DFT results

r2SCAN+U predicts that Na2CdUCl8 (P2/m) has a theoretical direct gap Eg^dir of 1.88 eV and a theoretical Eg (with SOC) of 1.76 eV.